DFT results

compound, symmetry, case, theory, remark, result
NaRhSSe, #160, -, PBEsol+DMFT, -, largest paramagnetic-state d-shell local moment at long times 0.016 μ_B; largest instantaneous d-shell magnetic moment 1.161 μ_B
TaMoW₂, #225, -, PBEsol+DMFT, -, largest paramagnetic-state d-shell local moment at long times 0.000 μ_B; largest instantaneous d-shell magnetic moment 1.732 μ_B; quasiparticle mass enhancement 1.022
NbCoSi, #216, +1.5% uniaxial strain along [111], PBEsol+DMFT, -, largest paramagnetic-state d-shell local moment at long times 0.042 μ_B; largest instantaneous d-shell magnetic moment 1.717 μ_B
NiAs-type CoS, P63/mmc, -, PBEsol+DMFT, -, largest paramagnetic-state d-shell local moment at long times 0.275 μ_B; largest instantaneous d-shell magnetic moment 1.415 μ_B; quasiparticle mass enhancement 1.581
TiTaAl₂, #10, -, PBEsol+DMFT, -, largest paramagnetic-state d-shell local moment at long times 0.263 μ_B; largest instantaneous d-shell magnetic moment 1.631 μ_B; quasiparticle mass enhancement 1.154
ordered Hf₁.₅Ti₀.₅Rh, #99, -, PBEsol+DMFT, -, largest paramagnetic-state d-shell local moment at long times 0.098 μ_B; largest instantaneous d-shell magnetic moment 1.609 μ_B; quasiparticle mass enhancement 1.087
B20 RuSi, -, -, PBEsol+DMFT, -, largest paramagnetic-state d-shell local moment at long times 0.087 μ_B; largest instantaneous d-shell magnetic moment 1.419 μ_B
MoPtTe₄, #164, -, PBEsol+DMFT, -, largest paramagnetic-state d-shell local moment at long times 1.893 μ_B; largest instantaneous d-shell magnetic moment 2.509 μ_B
MoRu₃Co₂, #187, -, PBEsol+DMFT, -, largest paramagnetic-state d-shell local moment at long times 0.642 μ_B; largest instantaneous d-shell magnetic moment 1.756 μ_B; quasiparticle mass enhancement 1.704
MgWRh₂, #123, -, PBEsol+DMFT, -, largest paramagnetic-state d-shell local moment at long times 0.041 μ_B; largest instantaneous d-shell magnetic moment 1.174 μ_B; quasiparticle mass enhancement 1.063
Ta₅Fe, #123, -1.2% biaxial strain in the (100) plane, PBEsol+DMFT, -, largest paramagnetic-state d-shell local moment at long times 0.452 μ_B; largest instantaneous d-shell magnetic moment 1.827 μ_B; quasiparticle mass enhancement 1.182
TaTiB₄, #191, -, PBEsol+DMFT, -, largest paramagnetic-state d-shell local moment at long times 0.074 μ_B; largest instantaneous d-shell magnetic moment 1.556 μ_B; quasiparticle mass enhancement 1.049
NbNi₂Si₂, #69, -, PBEsol+DMFT, -, largest paramagnetic-state d-shell local moment at long times 0.126 μ_B; largest instantaneous d-shell magnetic moment 1.740 μ_B; quasiparticle mass enhancement 1.169
CrB-type NbB, -, -, PBEsol+DMFT, -, largest paramagnetic-state d-shell local moment at long times 0.068 μ_B; largest instantaneous d-shell magnetic moment 1.682 μ_B; quasiparticle mass enhancement 1.067
V₄MoAl, #123, -, PBEsol+DMFT, -, largest paramagnetic-state d-shell local moment at long times 0.304 μ_B; largest instantaneous d-shell magnetic moment 1.954 μ_B; quasiparticle mass enhancement 1.268
MnCoNi₄, #25, -, PBEsol+DMFT, -, largest paramagnetic-state d-shell local moment at long times 3.385 μ_B; largest instantaneous d-shell magnetic moment 3.582 μ_B
FeRhSi₂, #123, on the lattice of FeCoSi2, PBEsol+DMFT, -, largest paramagnetic-state d-shell local moment at long times 0.585 μ_B; largest instantaneous d-shell magnetic moment 1.642 μ_B; quasiparticle mass enhancement 1.700
L10 PtPd, #123, on the lattice of MnPd, PBEsol+DMFT, -, largest paramagnetic-state d-shell local moment at long times 0.063 μ_B; largest instantaneous d-shell magnetic moment 0.798 μ_B; quasiparticle mass enhancement 1.045
B2 RhAl, #221, -, PBEsol+DMFT, -, largest paramagnetic-state d-shell local moment at long times 0.032 μ_B; largest instantaneous d-shell magnetic moment 1.120 μ_B; quasiparticle mass enhancement 1.073
V₄AuC₂P, #187, on the lattice of Ta4AuC2P, PBEsol+DMFT, -, largest paramagnetic-state d-shell local moment at long times 0.388 μ_B; largest instantaneous d-shell magnetic moment 1.894 μ_B; quasiparticle mass enhancement 1.326
Nb₄CuSn, #97, -, PBEsol+DMFT, -, largest paramagnetic-state d-shell local moment at long times 0.123 μ_B; largest instantaneous d-shell magnetic moment 1.774 μ_B; quasiparticle mass enhancement 1.126
RuAl2, Cmcm, -, PBEsol+DMFT, -, largest paramagnetic-state d-shell local moment at long times 0.093 μ_B; largest instantaneous d-shell magnetic moment 1.385 μ_B; quasiparticle mass enhancement 1.121
MgTiAu₂Si₂, #187, -, PBEsol+DMFT, -, largest paramagnetic-state d-shell local moment at long times 0.234 μ_B; largest instantaneous d-shell magnetic moment 1.643 μ_B; quasiparticle mass enhancement 1.205
Ca₅VO₆, #12, "+2% uniaxial strain along [010], other dimensions held", PBEsol+DMFT, not the ground state, largest paramagnetic-state d-shell local moment at long times 2.940 μ_B; largest instantaneous d-shell magnetic moment 3.006 μ_B
Nb2Pt3Zn, P4/mmm, -, PBEsol+DMFT, -, largest paramagnetic-state d-shell local moment at long times 0.107 μ_B; largest instantaneous d-shell magnetic moment 1.724 μ_B; quasiparticle mass enhancement 1.071
TiAl₄, #87, -, PBEsol+DMFT, -, largest paramagnetic-state d-shell local moment at long times 0.230 μ_B; largest instantaneous d-shell magnetic moment 1.679 μ_B; quasiparticle mass enhancement 1.121
Fe2Si, P-3m1, +1.5% shear strain between [0001] and [11-20], PBEsol+DMFT, -, largest paramagnetic-state d-shell local moment at long times 2.299 μ_B; largest instantaneous d-shell magnetic moment 2.572 μ_B
VCr₃S₆, #148, -, PBEsol+DMFT, not the ground state, largest paramagnetic-state d-shell local moment at long times 3.064 μ_B; largest instantaneous d-shell magnetic moment 3.284 μ_B
HfNbCN, #160, -, PBEsol+DMFT, -, largest paramagnetic-state d-shell local moment at long times 0.086 μ_B; largest instantaneous d-shell magnetic moment 1.644 μ_B; quasiparticle mass enhancement 1.065
NbNO, I41md, -, PBEsol+DMFT, -, largest paramagnetic-state d-shell local moment at long times 0.000 μ_B; largest instantaneous d-shell magnetic moment 1.446 μ_B
Ti₃O, #167, -, PBEsol+DMFT, -, largest paramagnetic-state d-shell local moment at long times 0.124 μ_B; largest instantaneous d-shell magnetic moment 1.623 μ_B; quasiparticle mass enhancement 1.244
Co₂C, #58, -, PBEsol+DMFT, -, largest paramagnetic-state d-shell local moment at long times 0.204 μ_B; largest instantaneous d-shell magnetic moment 1.447 μ_B; quasiparticle mass enhancement 1.489